formula, space group, case, method, remark, result
amorphous In-Ga-Zn oxide (In:Ga:Zn = 1:1:2), -, "Zn atom (neighbours O at 1.96 and 2.01 Å; H at 1.63 Å; nearest metal Zn at 2.64 Å; 1.63 Å from the defect) at an O vacancy with one H 2.1 Å away (charge 0; as H on metal; the missing O was bonded to 1 In, 1 Ga and 2 Zn; the metals nearest to the vacant site are Zn at 1.6 Å, Zn at 1.9 Å, In at 2.2 Å, Ga at 3.0 Å and Ga at 3.5 Å)", DFT (r2SCAN), not checked against measurements; a learned potential made the glass; it may ionize in a larger cell; the isotropic part lacks core polarization; this form is never the stable one in HSE06, isotropic ⁶⁷Zn hyperfine coupling 159 MHz; principal ⁶⁷Zn hyperfine value (smallest in size) 147 MHz; principal ⁶⁷Zn hyperfine value (middle in size) 148 MHz; principal ⁶⁷Zn hyperfine value (largest in size) 183 MHz
α-tungsten, -, "Pt–vacancy complex (PtW–VW), in the lowest form on its migration path", DFT (PBEsol), this method missed its lab check, relaxation volume -6.7 Å³
Al3Ir, P63/mmc, "free-standing 1.93 nm thick (0001) film, 15 atomic layers, both faces Al-terminated and cut 1.32 Å above the next Al/Ir layer", RPBE on rescaled r2SCAN geometries, -, density of states at the Fermi level 0.287 states/(eV atom)
amorphous InGaZnO4 surface with OH at an areal density of 6.9 nm⁻², -, "Sn atom (in C5H14NOSn; bonded to O, C and N, and to 2 O of the surface) of the adsorbed product of the step O-Sn(iPr)(NMe2)2* + H2O → O-Sn(iPr)(NMe2)(OH)* + HNMe2 (earlier: Sn(iPr)(NMe2)3 binds at O-H and loses NMe2 as HNMe2), coverage 0.86 per nm²", r2SCAN+rVV10, "one small patch, and a learned potential made the glass; the surface is metastable, as it has a lower form; the product may have lower forms", bond length Sn-O 2.02 Å; bond length Sn-C 2.16 Å; bond length Sn-N 2.23 Å; shortest bond length Sn-O (to the surface) 2.08 Å; longest bond length Sn-O (to the surface) 2.09 Å; height above the adsorbate-free surface's top heavy atom 0.7 Å
HfZrO4, Pc, "C on O's site next to Ti on Hf's site, an ordered alloy, in its lowest form at each charge", DD-r2SCAN, its two charges lie on unlike sites or axes; not checked against measurements, transition level above valence band (+2/-2) 3.66 eV; pressure coefficient of the transition level's height above the valence band (+2/-2) 7 meV/GPa; pressure coefficient of the transition level's depth below the conduction band (+2/-2) 6 meV/GPa
β-Si3N4(10-10) with 4.5 NH2 and 4.5 NH per nm², -, "band of the antisymmetric N-H stretch of hydrogen-bonded NH2 bonded to Si (2 modes per cell) at the reacting site before the step N-H* + SiMe3(NMe2) → N-SiMe3* + HNMe2, 1.3 nm² cell", rev-vdW-DF2, -, mean length of the stretching bonds 1.025 Å
layered Ruddlesden-Popper perovskite Ca4Ti3O10, -, "(001) film at +2% biaxial strain, space group Pc", DFT (PBEsol), not checked against measurements; the Ruddlesden-Popper cell can't hold tilts that may lower it, "lowest zone-center optical phonon (34-atom cell, no LO-TO splitting) 63 cm-1; highest zone-center optical phonon (34-atom cell, no LO-TO splitting) 782 cm-1"
GaF3(01-12) with a single extra GaF3 formula unit, -, "reaction GaBr* + F* + HBr(g) → GaBr2* + HF(g) at the added Ga atom (originally bonded to 6 F), 2.01 nm² cell", rev-vdW-DF2//r2SCAN+rVV10, not checked against measurements; a state may be metastable, reaction energy of the ligand's uptake -0.37 eV